compound; symmetry; system; functional; remark; result
unsupported (11-20) nanosheet of 10 cation layers taken from the wurtzite polymorph of ZnO (P6_3mc); -; substitutional NH on O sites, 1 per side per 29 Å² cell; r2SCAN+rVV10; not checked against measurements; "mean cation Bader charge in cation layer 1 (counted from the surface, mean of both faces) 1.15 e; mean cation Bader charge in cation layer 2 (counted from the surface, mean of both faces) 1.24 e; mean cation Bader charge in cation layer 3 (counted from the surface, mean of both faces) 1.26 e; mean cation Bader charge in cation layer 4 (counted from the surface, mean of both faces) 1.27 e; mean cation Bader charge in cation layer 5 (counted from the surface, mean of both faces) 1.27 e"
c-boron nitride; -; substitutional C impurity at the N site, charge 0, spin 1/2, about C3v symmetry, nucleus: B with 1 C at 1.56 Å and 3 N at 1.56 to 1.59 Å, 1.56 Å from the atom with the most spin, mean of 3 alike; r2SCAN on HSE06 geometries; -; "quadrupole coupling eQVzz/h of ¹¹B -1.46 MHz; net spin on the atom (in its Voronoi cell) 0.005 electrons"
clean Si(001)-2×1, with its top layer of Ge; -; reaction Al (adatom) + Ge (top layer) → Al (top layer) + Ge (adatom) (an adatom's exchange into the top layer), 2.36 nm² cell; transition-state theory on rev-vdW-DF2//r2SCAN+rVV10; not checked against measurements; "log10 of the rate constant of crossing the barrier in s⁻¹ (400 °C) 8.9; log10 of the rate constant of crossing the barrier in s⁻¹ (600 °C) 9.8; log10 of the rate constant of crossing the barrier in s⁻¹ (800 °C) 10.4; log10 of the rate constant of crossing the barrier in s⁻¹ (1000 °C) 10.8"
Si (silicon); Fd-3m; 30° partial dislocation of Shockley type, Burgers vector 1/6⟨112⟩, line along ⟨110⟩, glide plane (111), core structure: glide set, with its core atoms paired along the line, dipole array with cores 18 Å apart; HSE06 on r2SCAN geometries; this method missed its lab check; "highest filled level above the bulk valence band (with a bulk gap of 1.15 eV) 0.16 eV; lowest empty level above the bulk valence band (with a bulk gap of 1.15 eV) 1.11 eV"
dissociative ionization of gaseous CdO by electron impact to form Cd⁺ + O + 2 e⁻; -; -; B2GP-PLYP-D3(BJ)//ωB97X-D3(BJ); "not checked against measurements; the neutral has a lower form"; thermochemical threshold energy at 0 K 9.47 eV
Mo(cyclo-C(CHCH3)CHCHCHCH)* → Mo* + cyclo-C(CHCH3)CHCHCHCH* on Mo(110); -; -; harmonic transition-state theory on r2SCAN+rVV10//rev-vdW-DF2; "the same calculation in rev-vdW-DF2 missed its lab check on barriers; the barrier may be far too high, as the path may not begin at the reactant's lowest pose"; "log10 of the forward rate constant in s⁻¹ (200 °C) 7.4; log10 of the forward rate constant in s⁻¹ (300 °C) 8.4; log10 of the forward rate constant in s⁻¹ (400 °C) 9.1; log10 of the backward rate constant in s⁻¹ (300 °C, per site at unit coverages) 8.1"
Sc_Al–V_N pair at the 180° (21-30) DW in wurtzite-phase AlN; -; IDB* inversion domain boundary, kinks every 2½ unit cells, wall step by motion of these kinks, defect charge +1, positions (0.333, 0.667, 0) and (0.333, 0.667, -0.5) in units of the nonpolar parent's lattice vectors, 1 defect per 82 Å² of wall; LDA on r2SCAN+rVV10 geometries; "not checked against measurements; uncorrected for its images' field, which can attract the wall"; "barrier for the wall to step through the defect (easier direction) 0.536 eV; barrier for the wall to step through the defect (harder direction) 0.560 eV; highest overall climb for the wall to pass the defect (easier direction) 1.320 eV; highest overall climb for the wall to pass the defect (harder direction) 1.472 eV"
In-Ga-Zn oxide (amorphous, 2:1:2 metal atomic ratio); -; "Zn atom (bonded to 4 O; 3.90 Å from the defect) at an O vacancy holding one H (charge -1; as H on metal; the missing O was bonded to 2 In and 2 Zn; nearest metals In at 2.2 Å, In at 2.2 Å, Zn at 2.5 Å, Zn at 2.9 Å and Zn at 3.0 Å)"; DFT-r2SCAN; "such values missed their lab check; a learned potential made the glass; it may ionize in a larger cell; metals trap two of the electrons, and in HSE06 such forms are almost never as stable as charge +1; includes a lasting rearrangement of the glass"; "quadrupole coupling C_Q of ⁶⁷Zn 24.1 MHz; field-gradient asymmetry η 0.81"
isolated neutral Ar–Nb atom pair; -; pair energy minus the sum of the isolated-atom energies, lowest state found; scalar-relativistic ωB97M-V; not checked against measurements; "interaction energy (0.6 Å apart) 785.8 eV; interaction energy (0.7 Å apart) 487.9 eV; interaction energy (0.8 Å apart) 310.5 eV; interaction energy (0.9 Å apart) 197.9 eV; interaction energy (1 Å apart) 128.3 eV; interaction energy (1.1 Å apart) 85.91 eV"
TiOsGe; Ima2; r2SCAN structure, axes c < a < b; LAK; -; "ballistic conductance per area (across the (001) plane) 0.111 ×10¹⁵ S/m²; ballistic conductance per area (across the (100) plane) 0.194 ×10¹⁵ S/m²; ballistic conductance per area (across the (010) plane) 0.0980 ×10¹⁵ S/m²; ballistic conductance per area (across the (110) plane) 0.183 ×10¹⁵ S/m²; ballistic conductance per area (across the (101) plane) 0.160 ×10¹⁵ S/m²; ballistic conductance per area (across the (011) plane) 0.113 ×10¹⁵ S/m²"
clean (110) surface of tungsten; -; "reaction Hf(MeCp)2Me(OMe) → C14H19HfO* + H* (by C-H scission; Hf(MeCp)2Me(OMe) = methoxo(methyl)bis(methylcyclopentadienyl)hafnium) at a full inhibitor layer of (dimethylamino)trimethylsilane (bound by SiMe3(NMe2) → SiC5H14N* + ½ H2; 2.0 per nm²), 10 Pa gas pressure, 1.48 nm² cell"; transition-state theory on optB88-vdW//r2SCAN+rVV10; "not checked against measurements; from a constrained structure, not a true saddle; the inhibitors move aside, over an unknown barrier; the top may be a constrained point on the way into the layer; with estimated vibrations"; "Arrhenius activation energy of the reaction from the adsorbed state (250 °C) 0.60 eV; log10 of the rate constant of the reaction from the adsorbed state in s⁻¹ (250 °C) 4.3; log10 of the reverse rate constant in s⁻¹ (250 °C) 7.7; log10 of the reaction probability per collision (250 °C) -10.6"
Ag on the Si site at the (110) twin boundary in MnP-type NiSi; -; X_Si substitutional at the GB, distance to GB plane 3.3 Å, one X atom per 0.68 nm²; DFT-r2SCAN; not checked against measurements; segregation energy from a substitutional site in bulk NiSi (negative if bound) 0.02 eV
Al(acetylacetonato)(CH3)2 on a (0001)-oriented Ru substrate; -; acac: acetylacetonate; rev-vdW-DF2; "a pose with a barely broken bond is lower; some starts fell apart, so it may be short-lived"; "shortest bond from adsorbate Al to surface Ru 3.16 Å; shortest bond from adsorbate C to surface Ru 2.20 Å; shortest bond from adsorbate H to surface Ru 1.98 Å; shortest bond from adsorbate O to surface Ru 2.10 Å; longest Al-C bond length within the adsorbate 2.00 Å; longest C-C bond length within the adsorbate 1.52 Å"
reaction RuCl2(CO)3(g) + 3 [Al(CH3)2Cl]2(g) → RuAl2(s) + 4 Al(CH3)Cl2(g) + 3 CO(g) + 8 CH3(g); -; -; ωB97M-V with measured sublimation enthalpies and rev-vdW-DF2's formation energy of the solid; this method missed its lab check; reaction enthalpy at 298 K 14.99 eV
beta-silicon nitride; -; H-P pair (H_i–P_Si), charge +1, spin 1/2, about C1 symmetry, nucleus: N with 3 Si at 1.73 to 1.74 Å, 2.41 Å from the atom with the most spin; DFT-HSE06; this charge is never the stable one; net p spin on the atom (in its PAW sphere) 0.032 electrons
adsorbed OCFO on Cu(111); -; -; rev-vdW-DF2; -; "net Bader charge on the adsorbate -0.70 e; work function change on adsorption (one adsorbate per 0.9 nm²) 0.56 eV; highest harmonic wavenumber of the adsorbate 1578 cm-1"
amorphous InGaZnO4 (a-InGaZnO4); -; Zn atom (bonded to 4 O at 1.86 to 2.08 Å), quenched sample no. 4, free of defects; HSE06 on r2SCAN geometries; "such values missed their lab check; a learned potential made the glass"; quadrupole coupling C_Q of ⁶⁷Zn -22.5 MHz
aqueous-phase [Al(C2HO4)(H2O)4]2+; -; "octahedral, singlet, ligand bound by 2 carboxyl O, protonated at carboxyl O; ligand, in any protonation state: oxalate"; ωB97M-V/SMD//B3LYP-D4 with 12 explicit outer waters; -; total intrinsic atomic orbital charge on the outer waters 0.85 e
gas-phase reaction SeH(OtBu) → SeH + OtBu; -; -; a collision-limit estimate on CCSD(T)//PBE0-D3(BJ); not checked against measurements; "log10 of an upper bound on the high-pressure rate constant in s⁻¹ (200 °C) -6.7; log10 of an upper bound on the high-pressure rate constant in s⁻¹ (300 °C) -2.5; log10 of an upper bound on the high-pressure rate constant in s⁻¹ (400 °C) 0.5"
product complex of the gas-phase ligand exchange TiCpCl3 + BH3 → TiHCpCl2 + BH2Cl; -; spin-zero state; PW6B95-D3(BJ)//ωB97X-D3(BJ); not checked against measurements; enthalpy at 298 K relative to the separated reactants -70.7 kJ/mol
gaseous WO2(NEtMe); -; name: (ethylmethylamido)dioxotungsten; ωB97M-V//ωB97X-D3(BJ); not checked against measurements; adiabatic electron affinity 1.81 eV
non-crystalline AlF3; -; reaction Al* + F* + SiCl4(g) → AlCl* + SiFCl3(g) at a top Al atom (originally bonded to 5 F), A = 1.39 nm² per surface cell; HSE06-D3(BJ)//r2SCAN+rVV10; "not checked against measurements; one site of one small amorphous model"; reaction energy of the ligand's uptake -0.20 eV
unsupported (100) nanosheet comprising 6 cationic layers of orthorhombic Pca21-ZrO2; -; polar axis along c, under +3% biaxial strain, clean surfaces; r2SCAN+rVV10; not checked against measurements; energy of the equally strained crystal that it was cut from relative to the bulk monoclinic (P21/c) phase without strain 116.4 meV per cation
tetragonal (P42/nmc) HfO2 with Y on 6.25% of the cation sites, Sc on 6.25% of the cation sites and compensating vacancies on 3.12% of the O sites; -; stress-free, one quasi-random Hf28Y2Sc2O62 cell; DFT (LDA); "the same calculation in r2SCAN+rVV10 missed its lab check; the tetragonal cell is distorted, and is tetragonal only on average"; energy relative to the polar Pca21 phase -17.0 meV per formula unit
reaction Ir(acac)3* + O* → Ir(acac)2* + CH3C(O)2CHC(CH3)O* on Ir(111) precovered with 5.0 O per nm²; -; 1.61 nm² cell, acac: acetylacetonate; r2SCAN+rVV10//rev-vdW-DF2; "the same calculation in rev-vdW-DF2 missed its lab check on clean surfaces' barriers; the barrier may be too low, as DFT didn't follow the whole path; the path may rise further; only an estimate, as no saddle converged"; activation barrier from the separately adsorbed reactants 2.90 eV
t-phase ZrO2 (P42/nmc) with 12.5% Sc (cation-site basis) and 3.12% compensating O vacancies (O-site basis); -; zero external stress, random alloy modelled by one Zr28Sc4O62 SQS; DFT-HSE06; not checked against measurements; "shortest edge of the pseudocubic cell 5.077 Å; middle edge of the pseudocubic cell 5.079 Å; longest edge of the pseudocubic cell 5.154 Å"
gas-phase dissociation Pd(allyl)H → Pd(allyl) + H; -; -; B2GP-PLYP-D3(BJ)//ωB97X-D3(BJ); not checked against measurements; bond dissociation energy at 0 K 2.74 eV
CH3CHCH2 on Si-terminated CoSi2(111); -; -; rev-vdW-DF2; -; "shortest bond from adsorbate C to surface Co 2.10 Å; shortest bond from adsorbate C to surface Si 2.12 Å; longest C-H bond length within the adsorbate 1.11 Å; longest C-C bond length within the adsorbate 1.52 Å"
alpha-alumina; R-3c; Ir interstitial, total spin moment of 0 μB in the -1 charge state and 1 μB in the -2 charge state; DD-r2SCAN; "the same atoms are lower as another defect; one vibration describes it poorly; from an extrapolated curve; such values missed their lab check"; Huang Rhys factor (charge -2, from the geometry of charge -1) 81
WC (tungsten carbide); P-6m2; self-supporting film (orientation (0001), thickness 0.99 nm), 7 atomic planes thick, tungsten outermost on each side; DFT-r2SCAN; not checked against measurements; "excess energy over the bulk crystal (0 K, surplus atoms referred to W metal) 0.469 eV/atom; excess energy per nominal surface area (0 K, surplus atoms referred to W metal) 3.57 J/m²"
gas-phase reaction BMe2Br → BMeBr + Me; -; -; a collision-limit estimate on PBE0-D3(BJ); not checked against measurements; "log10 of an upper bound on the high-pressure rate constant in s⁻¹ (200 °C) -28.5; log10 of an upper bound on the high-pressure rate constant in s⁻¹ (300 °C) -20.2; log10 of an upper bound on the high-pressure rate constant in s⁻¹ (400 °C) -14.5"
an O vacancy with added N near the interface of amorphous SiO2 on amorphous InGaZnO4 (model 2); -; 0.4 Å into the amorphous SiO2 from interface 1; DFT-r2SCAN; "one site in one model; shallow levels aren't counted"; "stable charge with the Fermi level at the VBM of amorphous InGaZnO4 0.00 e; stable charge with the Fermi level at the CBM of amorphous InGaZnO4 -1 e"